{"compound": "monoclinic Al7N8Sc", "space_group": "Cm", "system": "point defect Ba_Al, ordered alloy, Wyckoff position 2a, coordinated by 4 N at an average distance of 1.91 Å", "method": "DD-RSH-CAM", "shortest Ba–N bond length, q = 0 [Å]": 2.40, "distance of the Ba atom from the lattice site, charge 0 [Å]": 0.16, "shortest Ba–N bond length, q = -1 [Å]": 2.43, "distance of the Ba atom from the lattice site, charge -1 [Å]": 0.10}